{"formula": "reaction 2 Co(acac)2(g) + 9 Al(CH3)3(g) → Co2Al9(s) + 5/6 CH3CHCH2(g) + 21/2 C2H4(g) + 8 CO(g) + 31/2 CH4(g)", "case": "acac: acetylacetonate", "xc": "RPBE//rev-vdW-DF2", "remark": "this method missed its lab check, putting depositions too far uphill", "ΔE_rxn (electronic) [eV]": 1.28, "free energy of reaction, ΔG_r, at 200 °C and a partial pressure of 1 bar for each gas [eV]": -13.29, "free energy of reaction, ΔG_r, at 300 °C and a partial pressure of 1 bar for each gas [eV]": -16.12, "free energy of reaction, ΔG_r, at 400 °C and a partial pressure of 1 bar for each gas [eV]": -18.88}
{"formula": "the reaction TaF5(g) + 5 [Al(CH3)2Cl]2(g) → Ta(s) + 5 Al(CH3)2F(g) + 5 Al(CH3)Cl2(g) + 5 CH3(g)", "xc": "rev-vdW-DF2", "remark": "this method missed its lab check, putting depositions too far uphill", "ΔE_rxn (electronic) [eV]": 14.44, "free energy of reaction, ΔG_r, at 200 °C and a partial pressure of 1 bar for each gas [eV]": 6.46, "free energy of reaction, ΔG_r, at 300 °C and a partial pressure of 1 bar for each gas [eV]": 4.97, "free energy of reaction, ΔG_r, at 400 °C and a partial pressure of 1 bar for each gas [eV]": 3.50}
{"formula": "reaction RuCp2(g) + 1/3 Si3H8(g) → RuSi(s) + 2 CpH(g) + 1/3 H2(g)", "xc": "RPBE//rev-vdW-DF2", "remark": "this method missed its lab check, putting depositions too far uphill", "ΔE_rxn (electronic) [eV]": -1.27, "free energy of reaction, ΔG_r, at 200 °C and a partial pressure of 1 bar for each gas [eV]": -1.94, "free energy of reaction, ΔG_r, at 300 °C and a partial pressure of 1 bar for each gas [eV]": -2.09, "free energy of reaction, ΔG_r, at 400 °C and a partial pressure of 1 bar for each gas [eV]": -2.24}
{"formula": "the reaction Rh(CH2CHCH2)3(g) + 3/2 CH3OH(g) → Rh(s) + 3/2 HCHO(g) + 9/2 C2H2(g) + 9/2 H2(g)", "xc": "optB88-vdW//rev-vdW-DF2", "remark": "this method missed its lab check, putting depositions too far uphill", "ΔE_rxn (electronic) [eV]": 11.24, "free energy of reaction, ΔG_r, at 200 °C and a partial pressure of 1 bar for each gas [eV]": 4.40, "free energy of reaction, ΔG_r, at 300 °C and a partial pressure of 1 bar for each gas [eV]": 3.26, "free energy of reaction, ΔG_r, at 400 °C and a partial pressure of 1 bar for each gas [eV]": 2.10}
{"formula": "reaction 3 Ir(acac)(CO)2(g) + 10 SiH2I2(g) → Ir3Si5(s) + 3 CH3C(O)CHCCH2(g) + 5 SiI4(g) + 3/2 CO2(g) + 9/2 CO(g) + 10 H2(g) + 3/2 H2O(g)", "case": "acac: acetylacetonate", "xc": "r2SCAN+rVV10//rev-vdW-DF2", "remark": "this method missed its lab check, putting depositions too far uphill", "ΔE_rxn (electronic) [eV]": 2.75, "free energy of reaction, ΔG_r, at 200 °C and a partial pressure of 1 bar for each gas [eV]": -5.26, "free energy of reaction, ΔG_r, at 300 °C and a partial pressure of 1 bar for each gas [eV]": -6.73, "free energy of reaction, ΔG_r, at 400 °C and a partial pressure of 1 bar for each gas [eV]": -8.22}
{"formula": "reaction Co(acac)2(g) + 2 SiH2I2(g) → CoSi2(s) + 3 C2H2(g) + 4 CO(g) + 6 H2(g) + 2 I2(g)", "case": "acac: acetylacetonate", "xc": "rev-vdW-DF2", "remark": "this method missed its lab check, putting depositions too far uphill", "ΔE_rxn (electronic) [eV]": 14.05, "free energy of reaction, ΔG_r, at 200 °C and a partial pressure of 1 bar for each gas [eV]": 4.62, "free energy of reaction, ΔG_r, at 300 °C and a partial pressure of 1 bar for each gas [eV]": 2.97, "free energy of reaction, ΔG_r, at 400 °C and a partial pressure of 1 bar for each gas [eV]": 1.31}
{"formula": "the reaction Ru(cymene)(chd)(g) + 8 N2H4(g) → Ru(s) + 16 HCN(g) + 19 H2(g)", "case": "chd: 1,3-cyclohexadiene, cymene: p-cymene", "xc": "r2SCAN+rVV10//rev-vdW-DF2", "remark": "this method missed its lab check, putting depositions too far uphill", "ΔE_rxn (electronic) [eV]": 23.11, "free energy of reaction, ΔG_r, at 200 °C and a partial pressure of 1 bar for each gas [eV]": 0.29, "free energy of reaction, ΔG_r, at 300 °C and a partial pressure of 1 bar for each gas [eV]": -3.37, "free energy of reaction, ΔG_r, at 400 °C and a partial pressure of 1 bar for each gas [eV]": -7.09}
{"formula": "reaction CoH(PF3)4(g) + 2 SiHCl3(g) → CoSi(s) + SiCl4(g) + 4 PF3(g) + 1/2 H2(g) + 2 HCl(g)", "xc": "RPBE//rev-vdW-DF2", "remark": "this method missed its lab check, putting depositions too far uphill", "ΔE_rxn (electronic) [eV]": 1.86, "free energy of reaction, ΔG_r, at 200 °C and a partial pressure of 1 bar for each gas [eV]": -1.58, "free energy of reaction, ΔG_r, at 300 °C and a partial pressure of 1 bar for each gas [eV]": -2.23, "free energy of reaction, ΔG_r, at 400 °C and a partial pressure of 1 bar for each gas [eV]": -2.86}
{"formula": "the reaction Ru(acac)2(CO)2(g) + 8 AlH3(N(CH3)3)(g) → RuAl6(s) + 2 AlH2(acac)(g) + 8 N(CH3)3(g) + 2 CO(g) + 10 H2(g)", "case": "acac: acetylacetonate", "xc": "r2SCAN+rVV10//rev-vdW-DF2", "remark": "this method missed its lab check, putting depositions too far uphill", "ΔE_rxn (electronic) [eV]": -2.33, "free energy of reaction, ΔG_r, at 200 °C and a partial pressure of 1 bar for each gas [eV]": -10.82, "free energy of reaction, ΔG_r, at 300 °C and a partial pressure of 1 bar for each gas [eV]": -12.44, "free energy of reaction, ΔG_r, at 400 °C and a partial pressure of 1 bar for each gas [eV]": -14.08}
{"formula": "the reaction Mo(CO)6(g) → Mo(s) + 6 CO(g)", "xc": "RPBE//rev-vdW-DF2", "remark": "this method missed its lab check, putting depositions too far uphill", "ΔE_rxn (electronic) [eV]": 4.55, "free energy of reaction, ΔG_r, at 200 °C and a partial pressure of 1 bar for each gas [eV]": 0.79, "free energy of reaction, ΔG_r, at 300 °C and a partial pressure of 1 bar for each gas [eV]": 0.07, "free energy of reaction, ΔG_r, at 400 °C and a partial pressure of 1 bar for each gas [eV]": -0.63}
{"formula": "reaction 3 Rh(Me-amd)(CO)2(g) + 4 SiH3N(CH3)2(g) → Rh3Si4(s) + 3 CH3NCCH2(g) + 4 CH3NCH2(g) + 3 HCN(g) + 6 CO(g) + 25/2 H2(g)", "case": "Me-amd: N,N'-dimethylacetamidinate", "xc": "RPBE//rev-vdW-DF2", "remark": "this method missed its lab check, putting depositions too far uphill", "ΔE_rxn (electronic) [eV]": 12.51, "free energy of reaction, ΔG_r, at 200 °C and a partial pressure of 1 bar for each gas [eV]": -3.80, "free energy of reaction, ΔG_r, at 300 °C and a partial pressure of 1 bar for each gas [eV]": -6.64, "free energy of reaction, ΔG_r, at 400 °C and a partial pressure of 1 bar for each gas [eV]": -9.49}
{"formula": "reaction 11 Al(C2H5)3(g) + [RuCl4]2(g) → Ru2Al3(s) + 8 Al(C2H5)2Cl(g) + 17/2 C2H4(g) + 17/2 C2H6(g)", "xc": "rev-vdW-DF2", "remark": "this method missed its lab check, putting depositions too far uphill", "ΔE_rxn (electronic) [eV]": -14.67, "free energy of reaction, ΔG_r, at 200 °C and a partial pressure of 1 bar for each gas [eV]": -22.94, "free energy of reaction, ΔG_r, at 300 °C and a partial pressure of 1 bar for each gas [eV]": -24.58, "free energy of reaction, ΔG_r, at 400 °C and a partial pressure of 1 bar for each gas [eV]": -26.16}
{"formula": "the reaction 3 CoSi(s) + CoCp(CO)2(g) → 2 Co2Si(s) + SiO2(s) + 23/4 C(s) + 5/4 CH4(g)", "xc": "r2SCAN+rVV10//rev-vdW-DF2", "remark": "this method missed its lab check, putting depositions too far uphill", "ΔE_rxn (electronic) [eV]": -7.79, "free energy of reaction, ΔG_r, at 200 °C and a partial pressure of 1 bar for each gas [eV]": -7.34, "free energy of reaction, ΔG_r, at 300 °C and a partial pressure of 1 bar for each gas [eV]": -7.25, "free energy of reaction, ΔG_r, at 400 °C and a partial pressure of 1 bar for each gas [eV]": -7.15}
{"formula": "reaction HCOOH(g) → 3/4 CO2(g) + 1/4 CH4(g) + 1/2 H2O(g)", "xc": "optB88-vdW//rev-vdW-DF2", "remark": "not checked against measurements", "ΔE_rxn (electronic) [eV]": -0.50, "free energy of reaction, ΔG_r, at 200 °C and a partial pressure of 1 bar for each gas [eV]": -0.80, "free energy of reaction, ΔG_r, at 300 °C and a partial pressure of 1 bar for each gas [eV]": -0.86, "free energy of reaction, ΔG_r, at 400 °C and a partial pressure of 1 bar for each gas [eV]": -0.92}
{"formula": "reaction Mo(s) + O2(g) → MoO2(s)", "xc": "r2SCAN+rVV10//rev-vdW-DF2", "remark": "not checked against measurements", "ΔE_rxn (electronic) [eV]": -6.48, "free energy of reaction, ΔG_r, at 200 °C and a partial pressure of 1 bar for each gas [eV]": -5.53, "free energy of reaction, ΔG_r, at 300 °C and a partial pressure of 1 bar for each gas [eV]": -5.34, "free energy of reaction, ΔG_r, at 400 °C and a partial pressure of 1 bar for each gas [eV]": -5.15}
{"formula": "reaction Ir(acac)(CO)2(g) + 3 O3(g) → Ir(s) + 7 CO(g) + 7/2 H2(g) + 3 O2(g)", "case": "acac: acetylacetonate", "xc": "RPBE//rev-vdW-DF2", "remark": "this method missed its lab check, putting depositions too far uphill", "ΔE_rxn (electronic) [eV]": -2.87, "free energy of reaction, ΔG_r, at 200 °C and a partial pressure of 1 bar for each gas [eV]": -10.45, "free energy of reaction, ΔG_r, at 300 °C and a partial pressure of 1 bar for each gas [eV]": -11.81, "free energy of reaction, ΔG_r, at 400 °C and a partial pressure of 1 bar for each gas [eV]": -13.16}
{"formula": "reaction Ni(dmap)2(g) + Si2H6(g) → NiSi2(s) + CH3N(CH3)CH2C(CH3)O(g) + CH3CHCH2(g) + CH3NCH2(g) + 3 H2(g) + H2O(g)", "case": "dmap: 1-dimethylamino-2-propoxide", "xc": "rev-vdW-DF2", "remark": "this method missed its lab check, putting depositions too far uphill", "ΔE_rxn (electronic) [eV]": 0.00, "free energy of reaction, ΔG_r, at 200 °C and a partial pressure of 1 bar for each gas [eV]": -4.16, "free energy of reaction, ΔG_r, at 300 °C and a partial pressure of 1 bar for each gas [eV]": -4.93, "free energy of reaction, ΔG_r, at 400 °C and a partial pressure of 1 bar for each gas [eV]": -5.71}
{"formula": "reaction Nb(N(CH3)2)5(g) + 2 SiH3N(CH3)2(g) → NbSi2(s) + 7 CH3NCH2(g) + 13/2 H2(g)", "xc": "r2SCAN+rVV10//rev-vdW-DF2", "remark": "this method missed its lab check, putting depositions too far uphill", "ΔE_rxn (electronic) [eV]": 8.57, "free energy of reaction, ΔG_r, at 200 °C and a partial pressure of 1 bar for each gas [eV]": 0.25, "free energy of reaction, ΔG_r, at 300 °C and a partial pressure of 1 bar for each gas [eV]": -1.20, "free energy of reaction, ΔG_r, at 400 °C and a partial pressure of 1 bar for each gas [eV]": -2.67}
{"formula": "reaction Ir(C2H4)2Cp(g) + 2 Al(C2H5)3(g) → IrAl(s) + Al(C2H5)2Cp(g) + 5 C2H4(g) + C2H6(g) + H2(g)", "xc": "r2SCAN+rVV10//rev-vdW-DF2", "remark": "this method missed its lab check, putting depositions too far uphill", "ΔE_rxn (electronic) [eV]": -0.19, "free energy of reaction, ΔG_r, at 200 °C and a partial pressure of 1 bar for each gas [eV]": -3.78, "free energy of reaction, ΔG_r, at 300 °C and a partial pressure of 1 bar for each gas [eV]": -4.45, "free energy of reaction, ΔG_r, at 400 °C and a partial pressure of 1 bar for each gas [eV]": -5.10}
{"formula": "reaction 2 MoOCl4(g) + 7/6 Si3H8(g) → MoSi2(s) + MoO2Cl2(g) + 3/2 SiCl4(g) + 14/3 H2(g)", "xc": "rev-vdW-DF2", "remark": "this method missed its lab check, putting depositions too far uphill", "ΔE_rxn (electronic) [eV]": -5.65, "free energy of reaction, ΔG_r, at 200 °C and a partial pressure of 1 bar for each gas [eV]": -7.61, "free energy of reaction, ΔG_r, at 300 °C and a partial pressure of 1 bar for each gas [eV]": -7.98, "free energy of reaction, ΔG_r, at 400 °C and a partial pressure of 1 bar for each gas [eV]": -8.35}
{"formula": "reaction 2 PtCl2(CO)2(g) + 4 Si2Cl6(g) → Pt2Si(s) + 7 SiCl4(g) + 4 CO(g)", "xc": "RPBE//rev-vdW-DF2", "remark": "this method missed its lab check, putting depositions too far uphill", "ΔE_rxn (electronic) [eV]": -2.85, "free energy of reaction, ΔG_r, at 200 °C and a partial pressure of 1 bar for each gas [eV]": -5.99, "free energy of reaction, ΔG_r, at 300 °C and a partial pressure of 1 bar for each gas [eV]": -6.57, "free energy of reaction, ΔG_r, at 400 °C and a partial pressure of 1 bar for each gas [eV]": -7.13}
{"formula": "the reaction Al(CH3CH(CH2)CH3)3(g) + Rh(CH2CHCH2)(CO)2(g) → RhAl(s) + 3 CH3C(CH2)CH3(g) + 1/2 CH3CHCH2(g) + 1/2 CH2CCH2(g) + 2 CO(g) + 3/2 H2(g)", "xc": "RPBE//rev-vdW-DF2", "remark": "this method missed its lab check, putting depositions too far uphill", "ΔE_rxn (electronic) [eV]": 0.91, "free energy of reaction, ΔG_r, at 200 °C and a partial pressure of 1 bar for each gas [eV]": -3.42, "free energy of reaction, ΔG_r, at 300 °C and a partial pressure of 1 bar for each gas [eV]": -4.21, "free energy of reaction, ΔG_r, at 400 °C and a partial pressure of 1 bar for each gas [eV]": -4.99}
{"formula": "reaction TiCl4(g) + 2 SiCl4(g) + 6 H2(g) → TiSi2(s) + 12 HCl(g)", "xc": "r2SCAN+rVV10//rev-vdW-DF2", "remark": "this method missed its lab check, putting depositions too far uphill", "ΔE_rxn (electronic) [eV]": 9.66, "free energy of reaction, ΔG_r, at 200 °C and a partial pressure of 1 bar for each gas [eV]": 7.39, "free energy of reaction, ΔG_r, at 300 °C and a partial pressure of 1 bar for each gas [eV]": 6.91, "free energy of reaction, ΔG_r, at 400 °C and a partial pressure of 1 bar for each gas [eV]": 6.44}
{"formula": "reaction 7 Al(CH3CH(CH2)CH3)3(g) + TiBr4(g) → Al3Ti(s) + 4 Al(CH3CH(CH2)CH3)2Br(g) + 13 CH3C(CH2)CH3(g) + 13/2 H2(g)", "xc": "RPBE//rev-vdW-DF2", "remark": "this method missed its lab check, putting depositions too far uphill", "ΔE_rxn (electronic) [eV]": 4.39, "free energy of reaction, ΔG_r, at 200 °C and a partial pressure of 1 bar for each gas [eV]": -8.49, "free energy of reaction, ΔG_r, at 300 °C and a partial pressure of 1 bar for each gas [eV]": -10.78, "free energy of reaction, ΔG_r, at 400 °C and a partial pressure of 1 bar for each gas [eV]": -13.09}
{"formula": "reaction 2 RuCp2(g) + 3 SiH2I2(g) → Ru2Si3(s) + 10 C2H2(g) + 3 H2(g) + 3 I2(g)", "xc": "rev-vdW-DF2", "remark": "this method missed its lab check, putting depositions too far uphill", "ΔE_rxn (electronic) [eV]": 21.56, "free energy of reaction, ΔG_r, at 200 °C and a partial pressure of 1 bar for each gas [eV]": 12.45, "free energy of reaction, ΔG_r, at 300 °C and a partial pressure of 1 bar for each gas [eV]": 10.76, "free energy of reaction, ΔG_r, at 400 °C and a partial pressure of 1 bar for each gas [eV]": 9.06}
{"formula": "net deposition reaction W(CO)6 (g) + 2 SiH3N(CH3)2 (g) -> WSi2 (s) + 2 HN(CH3)2 (g) + 6 CO (g) + 2 H2 (g)", "xc": "optB88-vdW//rev-vdW-DF2", "remark": "this method missed its lab check, putting depositions too far uphill", "ΔE_rxn (electronic) [eV]": 4.64, "free energy of reaction, ΔG_r, at 200 °C and a partial pressure of 1 bar for each gas [eV]": -0.04, "free energy of reaction, ΔG_r, at 300 °C and a partial pressure of 1 bar for each gas [eV]": -0.95, "free energy of reaction, ΔG_r, at 400 °C and a partial pressure of 1 bar for each gas [eV]": -1.86}
{"formula": "the reaction Ta(CH3O)5(g) + 2/3 Si3H8(g) → TaSi2(s) + 5 CO(g) + 61/6 H2(g)", "xc": "optB88-vdW//rev-vdW-DF2", "remark": "this method missed its lab check, putting depositions too far uphill", "ΔE_rxn (electronic) [eV]": 10.16, "free energy of reaction, ΔG_r, at 200 °C and a partial pressure of 1 bar for each gas [eV]": 0.19, "free energy of reaction, ΔG_r, at 300 °C and a partial pressure of 1 bar for each gas [eV]": -1.48, "free energy of reaction, ΔG_r, at 400 °C and a partial pressure of 1 bar for each gas [eV]": -3.15}
{"formula": "reaction CoH(PF3)4(g) + Al(CH3)3(g) → CoAl(s) + 4 PF3(g) + C2H6(g) + CH4(g)", "xc": "rev-vdW-DF2", "remark": "this method missed its lab check, putting depositions too far uphill", "ΔE_rxn (electronic) [eV]": -0.42, "free energy of reaction, ΔG_r, at 200 °C and a partial pressure of 1 bar for each gas [eV]": -3.09, "free energy of reaction, ΔG_r, at 300 °C and a partial pressure of 1 bar for each gas [eV]": -3.62, "free energy of reaction, ΔG_r, at 400 °C and a partial pressure of 1 bar for each gas [eV]": -4.14}
{"formula": "the reaction 31/2 [NiCl2]2(g) + 55/4 SiH4(g) → Ni31Si12(s) + 7/4 SiCl4(g) + 55 HCl(g)", "xc": "r2SCAN+rVV10//rev-vdW-DF2", "remark": "this method missed its lab check, putting depositions too far uphill", "ΔE_rxn (electronic) [eV]": -44.29, "free energy of reaction, ΔG_r, at 200 °C and a partial pressure of 1 bar for each gas [eV]": -55.81, "free energy of reaction, ΔG_r, at 300 °C and a partial pressure of 1 bar for each gas [eV]": -58.10, "free energy of reaction, ΔG_r, at 400 °C and a partial pressure of 1 bar for each gas [eV]": -60.44}